Calculated properties

B4PAsSb2 (R3m), neutral B vacancy (next to 3 P and 1 Sb), 32-atom cell
functional: DFT-LDA
computed gap between filled and empty levels: 0.000 eV